Compound	Case	Theory	Remark	Ga 1s binding energy shift in the initial-state approximation, relative to the Ga mean in the pristine film [eV]	Initial-state chemical shift of the Ga 1s XPS binding energy from the same atom's defect-free value [eV]
amorphous GaZnO_x (Ga/Zn = 5/1)	Ga atom (with a share of the trapped electrons; neighbours O at 1.86, 1.93 and 1.93 Å; nearest metal Ga at 2.46 Å; 1.7 Å from the defect) at an O vacancy with one H 2.1 Å away (charge -1; as H on metal; the missing O was bonded to 3 Ga; the metals nearest to the vacant site are Ga at 1.5 Å, Ga at 1.7 Å, Ga at 2.5 Å, Ga at 3.5 Å and Zn at 3.5 Å)	r2SCAN meta-GGA	not checked against measurements; a learned potential made the glass; metals trap two of the electrons; without the cell's charged background, about 0.2 eV higher per unit of positive charge; with the core hole its sign may differ	-0.25	-0.43
Ga2O3 in the amorphous state	Ga atom (with a share of the trapped electrons; neighbours O at 1.87, 1.89 and 1.92 Å; nearest metal Ga at 2.46 Å; 1.53 Å from the defect) at an O vacancy (charge 0; the missing O was bonded to 3 Ga; nearest metals Ga at 1.4 Å, Ga at 1.5 Å, Ga at 2.8 Å, Ga at 3.2 Å and Ga at 3.3 Å)	r2SCAN meta-GGA	not checked against measurements; a learned potential made the glass; with the core hole its sign may differ	-0.16	0.09
amorphous In-Ga oxide (In:Ga = 1:5)	Ga atom (bonded to 4 O; 2.71 Å from the defect) at an O vacancy (charge +2; the missing O was bonded to 1 In and 2 Ga; nearest metals Ga at 2.2 Å, In at 2.3 Å, Ga at 2.7 Å, Ga at 2.9 Å and Ga at 3.3 Å)	r2SCAN meta-GGA	not checked against measurements; a learned potential made the glass; without the cell's charged background, about 0.2 eV higher per unit of positive charge; with the core hole its sign may differ	0.30	0.41
amorphous In-Ga-Zn oxide (In:Ga:Zn = 1:4:1)	Ga atom (bonded to 6 O; to 5 O without the defect; 2.51 Å from the defect) at interstitial H (charge -1; as a hydroxyl; nearest metals Zn at 2.4 Å, Ga at 2.4 Å, Ga at 2.4 Å, Ga at 2.5 Å and Ga at 2.7 Å)	r2SCAN meta-GGA	not checked against measurements; a learned potential made the glass; metals trap two of the electrons, and in HSE06 such forms are almost never as stable as charge +1; includes a lasting rearrangement of the glass; without the cell's charged background, about 0.2 eV higher per unit of positive charge; with the core hole its sign may differ	-0.40	-0.74
amorphous InGaO_x (In/Ga = 1/2)	Ga atom (bonded to 4 O; 1.53 Å from the defect) at an O vacancy (charge 0; the missing O was bonded to 3 Ga; nearest metals Ga at 1.5 Å, Ga at 1.6 Å, Ga at 2.6 Å, In at 3.1 Å and Ga at 3.4 Å)	r2SCAN meta-GGA	not checked against measurements; a learned potential made the glass; with the core hole its sign may differ	-0.38	-0.37
InGaZnO4 (amorphous, low density, 5.53 g/cm³)	Ga atom (bonded to 4 O; 3.92 Å from the defect) at an O vacancy (charge +2; the missing O was bonded to 1 In, 1 Ga and 2 Zn; nearest metals Zn at 1.5 Å, Ga at 2.3 Å, In at 2.4 Å, Ga at 3.2 Å and Zn at 3.3 Å)	r2SCAN meta-GGA	not checked against measurements; a learned potential made the glass; without the cell's charged background, about 0.2 eV higher per unit of positive charge; with the core hole its sign may differ	-0.04	0.41
amorphous GaZnO_x (Ga/Zn = 2/1)	Ga atom (bonded to 4 O; 3.66 Å from the defect) at an O vacancy with two H 3.4 and 5.8 Å away (charge +2; as one H on metal and a hydroxyl; the missing O was bonded to 2 Ga and 1 Zn; the metals nearest to the vacant site are Ga at 1.7 Å, Ga at 2.0 Å, Zn at 2.2 Å, Ga at 3.3 Å and Zn at 3.4 Å)	r2SCAN meta-GGA	not checked against measurements; a learned potential made the glass; includes a lasting rearrangement of the glass; without the cell's charged background, about 0.2 eV higher per unit of positive charge; with the core hole its sign may differ	-0.08	-0.02
amorphous InGaZnO_x (In/Ga/Zn molar ratio 2/3/1)	Ga atom (bonded to 5 O; 3.31 Å from the defect) at an O vacancy with one H 5.5 Å away (charge +1; as H on metal; the missing O was bonded to 1 In and 2 Ga; the metals nearest to the vacant site are Ga at 1.8 Å, Ga at 2.1 Å, In at 2.3 Å, Ga at 2.8 Å and Ga at 3.3 Å)	r2SCAN meta-GGA	not checked against measurements; a learned potential made the glass; without the cell's charged background, about 0.2 eV higher per unit of positive charge; with the core hole its sign may differ	-0.04	0.07
amorphous GaZnO_x (Ga/Zn = 1/1)	Ga atom (bonded to 4 O; 2.84 Å from the defect) at interstitial H (charge -1; as H on metal; nearest metals Zn at 1.6 Å, Zn at 1.8 Å, Ga at 2.8 Å, Zn at 2.9 Å and Zn at 2.9 Å)	r2SCAN meta-GGA	not checked against measurements; a learned potential made the glass; usually not the lowest form at this charge; without the cell's charged background, about 0.2 eV higher per unit of positive charge; with the core hole its sign may differ	0.17	-0.05
amorphous GaZnO_x (Ga/Zn = 1/2)	Ga atom (bonded to 4 O; to 5 O without the defect; 2.51 Å from the defect) at an O vacancy (charge +2; the missing O was bonded to 2 Ga and 2 Zn; nearest metals Zn at 2.1 Å, Ga at 2.5 Å, Ga at 2.6 Å, Ga at 2.6 Å and Zn at 2.7 Å)	r2SCAN meta-GGA	not checked against measurements; a learned potential made the glass; without the cell's charged background, about 0.2 eV higher per unit of positive charge; with the core hole its sign may differ	-0.19	-0.34
amorphous InGaZnO_x (In/Ga/Zn molar ratio 1/2/1)	Ga atom (bonded to 6 O; 3.78 Å from the defect) at interstitial H (charge -1; as H on metal; nearest metals Zn at 1.6 Å, Zn at 1.8 Å, Zn at 2.9 Å, In at 3.3 Å and Ga at 3.5 Å)	r2SCAN meta-GGA	not checked against measurements; a learned potential made the glass; usually not the lowest form at this charge; includes a lasting rearrangement of the glass; without the cell's charged background, about 0.2 eV higher per unit of positive charge; with the core hole its sign may differ	-0.30	0.22
amorphous InGaZnO_x (In/Ga/Zn molar ratio 1/1/4)	Ga atom (bonded to 4 O; 3.73 Å from the defect) at an O vacancy (charge +2; the missing O was bonded to 1 In and 2 Zn; nearest metals Zn at 1.9 Å, Zn at 2.2 Å, Zn at 2.6 Å, In at 3.0 Å and In at 3.4 Å)	r2SCAN meta-GGA	not checked against measurements; a learned potential made the glass; without the cell's charged background, about 0.2 eV higher per unit of positive charge; with the core hole its sign may differ	-0.10	-0.14